LAK run on YInN2 [I4_1/amd], (001) face, 7.0 Å slab (remark: doubtful: it includes the strain energy of another functional's geometry) finished: surface energy = 0.95 J/m²